RbK4CuSb2 (R-3m) by SevenNet-l3i5 (machine-learned potential) => lowest optical phonon at the zone centre (negative if imaginary) -28.91 cm⁻¹
orthorhombic Sc4In2AlN7 (Imm2), neutral point defect v_N (site 2 of 7), 28-atom supercell, referenced to the pure elements by hybrid DFT (HSE06) (remark: doubtful: it includes the strain energy of another functional's geometry) => defect formation energy 3.4 eV